DFT results

Crystal	Space group	Method	Remark	Result
Ti$_2$KF$_7$	No. 139	r2SCAN	-	theoretical E$_g$ 1.2 eV
Ru$_3$Sr$_5$	No. 166	r2SCAN	-	mean atomic volume 37 A^3/atom
Co$_8$AsP$_7$O$_{28}$	No. 1	r2SCAN+U	the magnetic order is undecided	largest atomic magnetic moment 2.65 μB; μ_0M_s 0.00 T; ferromagnetic stabilization energy relative to the lowest competing magnetic order -3 meV per magnetic atom
PdRhFe$_2$	No. 139	r2SCAN	-	calculated density 9.81 g/cc; energy above the lowest-energy combination of other phases 83 meV per atom; cohesive energy E$_c$ 4.83 eV atom⁻¹; N(E$_F$) 0.80 per eV per atom